Simulation summary

compound & system & functional & Cu–O nearest-neighbour bond length for charge -1 [Å] & magnitude of the Cu displacement from its lattice site for defect charge -1 [Å] & Cu–O nearest-neighbour bond length for charge -2 [Å] & magnitude of the Cu displacement from its lattice site for defect charge -2 [Å] \\
\hline
yttrium aluminum garnet (Al$_5$O$_{12}$Y$_3$) & copper-on-aluminum substitution, on the 16a site with 6 O neighbours at a mean 1.92 Å & HSE & 2.01 & 0.00 & 2.19 & 0.02 \\